First-principles data

hafnium telluride HfTe₃ (P2₁/m, monoclinic), point defect Na_Hf, 1 in 8; r²SCAN+rVV10; substitution energy: 2.64 eV
magnesium iron bismuth oxide MgFeBi₂O₆ (R3, rhombohedral), point defect Ca_Mg, 1 in 4; DFT-LDA (remark: doubtful: it includes the strain energy of another functional's geometry); substitution energy: 0.06 eV
As3 Ga5 Te3 (Pmm2, orthorhombic), point defect Ge_Ga (next to 3 As and 1 Te), 1 in 15; GGA-PBEsol; substitution energy: 1.35 eV
ordered Sc₀.₅In₀.₅N (Pmma, orthorhombic), point defect O_N (next to 5 In and 1 Sc), 1 in 16; GGA-PBEsol; substitution energy: -2.25 eV
Ge1 Mo1 Si7 W3 (Imm2, orthorhombic), point defect Zr_W (next to 1 Ge and 9 Si), 1 in 9; HSE (remark: doubtful: it includes the strain energy of another functional's geometry); substitution energy: 0.55 eV
SrMg₁₁Pt intermetallic (C2/m, monoclinic), point defect La_Sr, 1 in 4; r²SCAN; substitution energy: -0.48 eV
stannite Cu₂CdSnTe₄, point defect Pt_Cd, 1 in 4; PET-OMAD-S (machine-learned potential); substitution energy: 0.99 eV
hafnium germanide Hf₂Ge (I4/mcm, tetragonal), point defect Au_Ge, 1 in 8; GGA-PBEsol; substitution energy: 1.52 eV